Calculated properties

We ran LDA on GaBP2 [P3m1] ((0001) in-plane biaxial strain of -1%) (remark: doubtful: the gap is so narrow that the bands may be crossed or inverted) and found that its theoretical minimum direct band gap is 1.118 eV.
In experiments on unstrained ZnSe (cubic, F-43m), the electron mass is 0.16 m_e. When sphalerite zinc selenide ((001)-plane biaxial strain: +3.6%, cell clamped out of plane) is calculated with r2SCAN, the effective mass of electrons is 0.11 mₑ.
We ran r2SCAN on AuAg2In2 [Aea2] (4 GPa) and found that its theoretical band gap is 0.00 eV.
We ran PBEsol on perovskite lutetium chromite (remark: not the ground state) and found that its net magnetization is 0.60 μB/atom.
We ran SevenNet-0 (machine-learned potential) on Hf2Si2PI [P4mm] (remark: doubtful: it relaxed to a cell whose proportions differ from the given one's by over 8%) and found that its lowest optical phonon frequency at Γ (imaginary shown as negative) is 56.00 cm⁻¹.
We ran r2SCAN on VNbTa2Si2 [Amm2] (at 6 GPa) and found that its a is 4.396 Å, its lattice parameter b is 3.394 Å, its length of lattice vector c is 12.15 Å, its density ρ is 10.29 g/cm³, its nearest-neighbor distance averaged over all atoms is 2.534 Å and its average distance from the V site to its 10 nearest neighbors is 2.746 Å.
In the lab, HMnO2 (monoclinic, P21/c) shows a formation enthalpy of -577 kJ/mol (298 K). When HMnO2 [Cmcm] is calculated with PBEsol, the enthalpy of formation is -1.44 eV atom⁻¹.
We ran BLYP on La2ScAlO6 [R-3] ((0001) in-plane biaxial strain of +1.6%) and found that its hole effective mass (harmonic mean over directions) is 1.026 mₑ.
We ran PET-OMat-S (machine-learned potential) on FePt2Ni9 [P4/mmm] (uniaxially strained by +2% along [001]) and found that its total energy per atom referenced to zero strain is 2.329 meV/atom and its longitudinal stress in uniaxial tension (+) or compression (−) is 3.233 GPa.
We ran MACE-MPA-0 (machine-learned potential) on Cd2Zn2S3Se [P3m1] (remark: without LO-TO splitting) and found that its maximum zone-center phonon frequency (no LO-TO splitting) is 300 cm⁻¹.
We ran r2SCAN on Hf4AlN3 [P63/mmc] ((0001) in-plane biaxial strain of +1%) and found that its average DOS within approximately ±0.4 eV of the Fermi level is 0.233 states/eV per atom.
In the lab, Ni (Fm-3m) shows a shear modulus of 73 GPa (approximate, depends on sample preparation), a Young's modulus of 210 GPa (approximate) and a C11 of 250 GPa (rounded values). When gamma-nickel is calculated with PBEsol, the average DOS within approximately ±0.2 eV of the Fermi level is 1.642 states/eV per atom, the mean magnitude of the group velocity on the Fermi surface is 2.913 10⁵ m/s, the spin polarisation in the vicinity of the Fermi level is -79.47 %, the Voigt–Reuss–Hill shear modulus is 109.0 GPa, the Hill-averaged Young's modulus is 281.6 GPa and the elastic stiffness constant C11 is 315.2 GPa.